{"compound": "orthorhombic WPt2Cu", "space_group": "Pmmm", "method": "DFT-PBEsol", "wavenumber of the lowest-lying optical phonon at the Brillouin zone centre (negative if imaginary) [cm⁻¹]": 97.71, "electron-phonon coupling strength λ": 0.364, "mean free path l_e of conduction electrons at 300 K [nm]": 7.125}
{"compound": "monoclinic Zn2SnTe2Se2", "space_group": "P2", "method": "HISS+SOC", "volume per atom [Å³ per atom]": 28.7}
{"compound": "Sr2TlTaO6", "space_group": "C2/m", "method": "DFT-PBEsol", "E_f [eV atom⁻¹]": -2.53}
{"compound": "cubic NSe2", "space_group": "Im-3", "method": "r²SCAN+D3(BJ)", "remark": "without LO-TO splitting", "ω_max(Γ) [cm⁻¹]": 1032}